First-principles data

Q: What does PBE+D3(BJ) give for neutral hydrogen at an interstitial site in ordered MoSe1.5Te0.5 in P3m1 (24-atom cell)?
A: The largest displacement magnitude among host-lattice atoms is 0.041 Å.

Task: estimate the GGA-PBEsol result for neutral boron at an interstitial site in TiSe in P6_3/mmc (36-atom cell).
Answer: largest displacement magnitude among host-lattice atoms 0.195 Å

Q: What does GGA-PBEsol give for neutral oxygen at an interstitial site in ordered Zr0.5Ti0.5Si0.75Ge0.25 in P1 (32-atom cell)?
A: The largest displacement magnitude among host-lattice atoms is 0.233 Å.

Task: estimate the r²SCAN result for neutral hydrogen at an interstitial site in rutile MnF2 (24-atom cell) (remark: doubtful: the cell's symmetry or starting geometry may have kept it from a lower structure).
Answer: largest displacement magnitude among host-lattice atoms 0.611 Å

Task: estimate the GGA-PBE result for neutral hydrogen at an interstitial site in HfW5N6 in P-31m (36-atom cell).
Answer: largest displacement magnitude among host-lattice atoms 0.098 Å

Q: What does GGA-PBE give for neutral nitrogen at an interstitial site in ordered Hf0.5Zr0.5H2 in C2/m (24-atom cell)?
A: The largest displacement magnitude among host-lattice atoms is 0.189 Å.

Q: What does GGA-PBEsol give for a neutral indium interstitial in Na3AgIn2 in Fd-3m (24-atom cell)?
A: The largest displacement magnitude among host-lattice atoms is 2.459 Å.

Task: estimate the GGA-PBE result for neutral carbon at an interstitial site in Mo2N in P6_3/mmc (24-atom cell).
Answer: largest displacement magnitude among host-lattice atoms 0.056 Å

Q: What does r²SCAN give for a neutral boron interstitial in Ta2VB6 in R-3m (36-atom cell)?
A: The largest displacement magnitude among host-lattice atoms is 0.759 Å.

Q: What does GGA-PBEsol give for a neutral aluminum interstitial in AlN (48-atom cell)?
A: The largest displacement magnitude among host-lattice atoms is 0.906 Å.

Q: What does GGA-PBE give for a neutral vacant carbon site (4-fold site) in ZrSiC2 in Pmc2_1 (32-atom cell)?
A: The largest displacement magnitude among host-lattice atoms is 0.136 Å.

Task: estimate the r²SCAN result for a neutral gallium interstitial in beta-Ga2Se3 in Cc (30-atom cell).
Answer: largest displacement magnitude among host-lattice atoms 1.029 Å